Simulation summary

## amorphous SiO₂ surface bearing 4.1 OH groups per nm², Si(NCO)4 adsorbed on a full inhibitor layer of (dimethylamino)trimethylsilane (bound by SiMe3(NMe2) + H* → SiC3H9* + C2H7N; 2.8 per nm²), 1.45 nm² supercell
r2SCAN+rVV10 results
remark: not checked against measurements; one patch of a glass that a learned potential made; the slab has a lower form
molecular adsorption energy (negative if bound): -0.79 eV